First-principles data

| compound | space group | case | functional | e²qQ/h of ²⁷Al [MHz] | local spin population from Voronoi analysis [electrons] |
|---|---|---|---|---|---|
| wurtzite AlN | P63mc | Sc on Al's site next to a vacancy of Al, charge -2, spin 1/2, about C1 symmetry, nucleus: Al with 4 N at 1.88 to 1.90 Å, 4.6 Å from the atom with the most spin | PBEsol on HSE06 geometries | 2.15 | 0.004 |